DFT results

Within a collision-limit estimate on r2SCAN-D4//PBE0-D3(BJ), the gas-phase reaction YCp2(iPr) → YCp2 + iPr (remark: not checked against measurements) is found to have an upper limit of log10 k∞ (k∞ in s⁻¹) at 200 °C of -5.9, an upper limit of log10 k∞ (k∞ in s⁻¹) at 300 °C of -1.4 and an upper limit of log10 k∞ (k∞ in s⁻¹) at 400 °C of 1.8.